DFT results

crystal & space group & case & theory & result \\
\hline
PtSn$_3$S$_8$ & R$\bar{3}$m & - & DFT-PBEsol & formation energy from the elements -0.45 eV per atom \\
B2NAs & C2/m & C substituting for N, 25% C & DFT-PBE & a-axis length 12.24 Å; unit cell dimension b 2.754 Å; lattice parameter c 5.405 Å; average distance from the impurity site to the 3 nearest atoms 1.558 Å; ΔV$_{atom}$/V$_{atom}$ -1.096 % \\